First-principles data

compound & symmetry & method & calculated smallest direct gap [eV] \\
\hline
tetragonal KBa$_{3}$Sn$_{2}$TaO$_{10}$ & I4mm, No. 107 & HSE06 & 3.35 \\